Simulation summary

formula, space group, case, theory, remark, quadrupole coupling eQVzz/h of ⁴⁵Sc [MHz]
monoclinic HfO₂, -, "complex formed by a scandium-on-hafnium substitution and interstitial lithium, charge +1, spin 1/2, about C1 symmetry, nucleus: Sc with 7 O at 2.04 to 2.27 Å and 1 Li at 2.43 Å, part of the defect, 2.19 Å from the atom with the most spin", r2SCAN on HSE06 geometries, not checked against measurements, 8.56
4H-SiC, "P6₃mc, hexagonal", "complex formed by a scandium-on-silicon substitution and a scandium-on-silicon substitution, 4H polytype, charge -1, spin 1/2, on the quasi-cubic site of Si and the quasi-cubic site of Si, about C1 symmetry, nucleus: Sc with 4 C at 2.09 to 2.13 Å, part of the defect, 2.12 Å from the atom with the most spin", r2SCAN on HSE06 geometries, "not checked against measurements; the sign means little, as η is near 1", -11.8
ZrHfO₄, "Pc, monoclinic", "scandium-on-hafnium substitution, polar orthorhombic phase, Hf and Zr in alternate (001) planes, charge 0, spin 1/2, about C1 symmetry, nucleus: Sc with 7 O at 2.11 to 2.32 Å, part of the defect, 2.16 Å from the atom with the most spin", PBEsol on HSE06 geometries, "not checked against measurements; a lower, rearranged state exists", 7.25